DFT results

HSE06+SOC run on BiBa4SbO (space group I4mm, no. 107) finished: ni at 300 K = 5.8e+12 cm⁻³
HSE06+SOC run on GaCd2CuSe4 (space group I-42m, no. 121) finished: ni at 900 K = 9.6e+15 cm⁻³
HSE06+SOC run on Rb2P3 (space group Fmmm, no. 69) finished: ni at 600 K = 1.4e+14 cm⁻³
HSE06+SOC run on PbYb3O (space group Pm-3m, no. 221) finished: ni at 300 K = 1.1e+18 cm⁻³, ni at 600 K = 1.3e+19 cm⁻³, ni at 900 K = 3.7e+19 cm⁻³
HSE06+SOC run on PtGeSe3 (space group C2/m, no. 12) finished: ni at 600 K = 8.2e+13 cm⁻³
r2SCAN+SOC run on Sr3P14 (space group P21/c, no. 14) finished: ni at 900 K = 1.8e+15 cm⁻³
HSE06+SOC run on Cu2CdSiSe2S2 (space group Fmm2) finished: ni at 900 K = 4.5e+14 cm⁻³
HSE06+SOC run on Al2GaCu3Se6 (space group C2, no. 5) finished: ni at 900 K = 2.4e+14 cm⁻³
HSE06+SOC run on Zn4TeSe3 (space group R3m, no. 160) finished: ni at 600 K = 7.1e+13 cm⁻³
HSE06+SOC run on MoMgN2 (space group P63/mmc, no. 194) finished: ni at 600 K = 5.3e+14 cm⁻³
HSE06+SOC run on GaTe (space group R-3m, no. 166) finished: ni at 300 K = 9.6e+12 cm⁻³
HSE06+SOC run on TiRhBi (space group F-43m) finished: ni at 600 K = 3.6e+15 cm⁻³, ni at 900 K = 3.5e+17 cm⁻³